- Cr₁₆SiB₁₅(001) surface (Amm2), treated as non-magnetic: PBEsol γ_surf 3.07 J/m2
- Rh₇Tm₄Ge₆ (Im-3m): r2SCAN bulk modulus K 154 GPa
- Ta2Ru3Cd2 (I4/mmm): r2SCAN magnetization M 0.00 μB per atom
- NiYB₄ (Pbam): r2SCAN ρ_calc 5.50 g/cc, formation energy ΔEcp relative to the most competing phases 63 meV per atom, energy of cohesion 6.16 eV/atom, D(EF) 0.29 per eV per atom